* LuVAsO (Pmma, No. 51): GGA-PBEsol bulk modulus 102 GPa
* IrSnTe₄ (P2/m, No. 10): rev-vdW-DF2 bulk modulus 48 GPa
* MoPt₂Se₅Te (P3m1, No. 156): r2SCAN+rVV10 bulk modulus 41 GPa
* SrCuGe₃ (I4mm, No. 107), with the lattice vectors of SrPdGe₃: PET-OMAD-S (machine-learned potential) bulk modulus 56 GPa
* K₃MnCl₅ (I4/mcm, No. 140): HISS bulk modulus 14 GPa
* Co₃Pt₂PdNi₆ (Pmm2, No. 25): SevenNet-l3i5 (machine-learned potential) bulk modulus 211 GPa
* Pt₄CoCu₅ (C2/m, No. 12): SevenNet-l3i5 (machine-learned potential) bulk modulus 180 GPa
* Ba₂PbScTi₂O₉ (P3̄m1, No. 164): MACE-MPA-0 (machine-learned potential) bulk modulus 136 GPa
* Lu₃TiSn₂N₂ (P3m1, No. 156): PET-OMat-S (machine-learned potential) bulk modulus 105 GPa
* WTiPt₂ (Cmmm, No. 65): GGA-PBEsol bulk modulus 276 GPa
* TlAuCdS₂ (P2/c, No. 13): LDA bulk modulus 38 GPa
* TiMo6 (Fmmm): GGA-PBEsol bulk modulus 250 GPa